Within r2SCAN, monoclinic Cu₄MoSO₁₀ [Cm] is found to have an electronic density of states near the Fermi level (within about 0.4 eV) of 0.399 states/eV per atom and an enthalpy of mixing ΔH_mix from the C2/m end members Cu₂MoO₅ and Cu₂SO₅ of 32.35 meV atom⁻¹.
triclinic niobium vanadium gallium fluoride NbV₂Ga₃F₁₈ [P1̄] was studied in WC (remark: doubtful: it includes the strain energy of another functional's geometry), where its enthalpy of mixing ΔH_mix from the R3̄ end members NbGaF₆ and VGaF₆ equals 124.1 meV atom⁻¹.
tetragonal yttrium scandium indium oxide Y₂Sc₂In₂O [I4/mmm] was studied in MACE-MPA-0 (machine-learned potential), where its single-crystal elastic constant C44 equals 31.13 GPa and its isotropic Poisson ratio (VRH) equals 0.247.
trigonal Co-Ag compound CoAg(101̄0) [P3̄m1] (9.3 Å film) was studied in PBEsol, where its γ_surf equals 1.2 J/m².
Sr6NbO8 [Fm-3m] was studied in N12, where its electronic density of states near the Fermi level (within about 0.4 eV) equals 0.422 states/eV per atom.
monoclinic ordered Cd₀.₈Zn₀.₂Se₀.₂Te₀.₈(010) [Cm] (4.5 Å film) was studied in LDA, where its electron affinity χ equals 3.5 eV.
Within PBEsol, monoclinic scandium tungsten silicide Sc₇WSi₁₆ [C2] (middle pair) is found to have an electronic density of states near the Fermi level (within about 0.4 eV) of 0.319 states/eV per atom and an energy of the pair relative to the two isolated defects of 0.151 eV.
Within HSE06, the (11-20) surface of Y2BiTe [R-3m] (10.9 Å film) is found to have an electronic density of states near the Fermi level (within about 0.2 eV) of 0.464 states/eV per atom.
Within LDA, tetragonal ordered Mg₀.₅Cd₀.₂₅Zn₀.₂₅O [I4̄2m] is found to have a conduction-band effective mass of 0.22 mₑ.
Within PBEsol, tetragonal Zr-Sc-Fe-Cu compound Zr₂ScFe₂Cu [I4mm] is found to have a cell volume per atom of 16 Å^3/atom.
hexagonal ordered LiBaP₀.₅Sb₀.₅(112̄0) [P6̄m2] (4.7 Å film) was studied in r2SCAN+D4, where its electron affinity χ equals 1.7 eV.
Within vdW-DF-cx, Zr substituting for La in SrLaRh5As2 [P4/mmm] (1 in 4) is found to have an electronic density of states near the Fermi level (within about 0.4 eV) of 0.502 states/eV per atom.
Within MACE-MPA-0 (machine-learned potential), the (110) surface of TiW4 [I4/m] (10.0 Å film) is found to have a γ_surf of 3.8 J/m².
A film, in (110) orientation, of Mg-Sc-Ir compound MgSc₃Ir₂ (about 9 Å thick (on the ordered crystal's own axes), with Ni for the outermost Ir) was studied in HISS (remark: doubtful: this k-mesh is coarse for a metal), where its vacuum work function equals 3.6 eV.
monoclinic In₃GaScAlP₆ [C2] was studied in PET-OMAD-S (machine-learned potential), where its B_0 equals 70 GPa.
Within optB88-vdW, an indium-on-zinc substitution (InZn) in rhombohedral Y-Sc-Pd-Zn compound YSc₂Pd₄Zn [R3̄m] (1 in 4) is found to have an electronic density of states near the Fermi level (within about 0.4 eV) of 0.634 states/eV per atom.
Within rev-vdW-DF2, a gallium-on-boron substitution (GaB) in rhombohedral Sr₂Pt₆BSb [R3̄m] (1 in 4) is found to have an electronic density of states near the Fermi level (within about 0.4 eV) of 0.439 states/eV per atom.
hexagonal Ca-Cu-Bi compound CaCuBi(101̄0) [P6₃mc] (11.9 Å film) was studied in PBEsol (remark: doubtful: the cells may differ in a second way, such as a distortion that only some of them made, so their differences needn't come from the stated change), where its γ_surf equals 1.0 J/m².
A neutral zinc interstitial (Znᵢ) in rhombohedral strontium zinc antimonide SrZn₃Sb₃ [R3̄] (28-atom cell, from the pure elements) was studied in optB88-vdW (remark: doubtful: it includes the strain energy of another functional's geometry), where its formation enthalpy equals -0.2 eV.
Within r2SCAN, a neutral lanthanum vacancy (VLa) in monoclinic Sr-La-Ag-Al compound SrLa₂Ag₂Al₇ [C2/m] (36-atom cell) is found to have an electronic density of states near the Fermi level (within about 0.4 eV) of 0.411 states/eV per atom.
monoclinic palladium aluminum antimonide Pd₈Al₂Sb [C2/m] was studied in r2SCAN+SOC, where its calculated VBM–CBM gap equals 0.0 eV.
Within optB88-vdW, tetragonal Mg-In-Ga compound MgIn₂Ga [I4̄m2] (remark: doubtful: it includes the strain energy of another functional's geometry) is found to have a formation energy of 0.0 eV/atom.
Within r2SCAN+D3(BJ), a sheet of SrTl2O2 [R-3m] (2 layers) is found to have an E_vac − E_VBM of 5.2 eV.
trigonal cadmium gallium hafnium oxide CdGa₂HfO₆(112̄0) [P3̄m1] (6.8 Å film) was studied in r2SCAN, where its γ_surf equals 1.0 J/m².